Calculated properties

compound  space group  functional  calculated direct gap Eg,dir [eV]
Br2 I2 O1 W1  P1  M05-2X  3.190